HISS predicts that H interstitial (H_i) near the interface, o-Hf0.5Zr0.5O2(100) on a-SiO2 (on the a-SiO2 side, 6.4 Å from interface 1, bonds: 1 O at charge +1, 1 Si at charge -1) (remark: one site in one model; a metastable level in HSE06; the H stays a proton, with its electrons on the stack's own atoms; its depth differs with its charge; the same calculation in HSE06 missed its lab check) has an E(0/-1) − Ev, orthorhombic Hf0.5Zr0.5O2 of 4.56 eV.